First-principles data

With phonons alone in r²SCAN, at 300 K, we obtain for LaYON (space group R3m) an electron mean free path λ at room temperature (r2SCAN) of 4.5 nm.
With optB86b-vdW, we obtain for BN (space group R-3m) a crystallographic density Dx of 2.30 g cm⁻³. When BN (cubic, zincblende, F-43m) is measured, the density is 3.48 g/cm³ (theoretical density).